Compound	Symmetry	System	Theory	Remark	Conduction band minimum below the vacuum level [eV]	experiment
alpha-PbO2-type tin dioxide	Pbcn, #60	(001)-oriented surface, 10.5 Å film	LDA	-	7.0	SnO2 (P42/mnm): electron affinity 4.45 eV
cesium hexabromoplatinate	-	slab cut parallel to the (110) plane, about 8 Å thick (on the ordered crystal's own axes), with I for the outermost Br	TPSS	-	4.7	-
tetradymite-type Bi₂Se₂Te	-	free-standing 2D crystal, 1 layer	LDA	-	5.0	-
SnGePI	-	free-standing 2D crystal	HSEsol	-	4.0	-
GeSb₂Se₄	R3m, #160	free-standing 2D crystal, 1 layer	r²SCAN	doubtful	4.7	-
rock-salt lithium chloride	-	(001)-oriented surface, 7.6 Å film	LDA	-	1.3	-
CdI2-type hafnium disulfide	-	free-standing 2D crystal, 4 layers	r2SCAN+rVV10	-	5.2	-
Ba₂PbAs₂	Cmc2₁, #36	(100)-oriented surface, 4.5 Å film	PBEsol	-	1.4	-
Pb₅S₂Se₂Te	I4mm, #107	(100)-oriented surface, 6.5 Å film	PBEsol	-	4.1	-
Ga2AlN3	P3m1	(11-20) surface, 4.7 Å film	PBEsol	-	4.1	-
Ga₂AlAs₃	P3m1, #156	(112̄0)-oriented surface, 8.0 Å film	PBEsol	-	4.2	-
Sb6STe8	C2/m	sheet, 1 layer	PBE+D3(BJ)	-	4.3	-
MgZnO2	Pmc21	(010) surface, 17.0 Å film	PW91	-	4.3	-
Ga₃NAs₂	Imm2, #44	(100)-oriented surface, 3.8 Å film	LDA	-	3.6	-
WSeTe	P-3m1	sheet, 1 layer	LDA	doubtful	4.0	-
Sn₂SSe	Pmc2₁, #26	free-standing 2D crystal, 1 layer	PBE0@PBE	-	2.8	-
Ga₂Al₃Sb₅	C2, #5	(100)-oriented surface, 19.4 Å film	r2SCAN+rVV10	-	4.1	-
Al₅P₂As₃	R3m, #160	(112̄0)-oriented surface, 8.0 Å film	HSE03	-	4.1	-
MoSSe	P6₃mc, #186	free-standing 2D crystal, 2 layers	PBE+D3(BJ)	doubtful	3.6	-
AlBNP	Cm, #8	(010)-oriented surface, 7.7 Å film	PBEsol	-	4.2	-
yttrium niobate	P2/c, #13	(001)-oriented surface, 10.5 Å film	PBE	-	3.8	-
BP	P63/mmc	sheet, 1 layer	rev-vdW-DF2	-	4.3	-
Ga₃AlAs₄	Cm, #8	(010)-oriented surface, 6.1 Å film	PBE	-	4.8	-
boron arsenide	P6₃/mmc, #194	free-standing 2D crystal, 3 layers	r²SCAN	-	4.9	-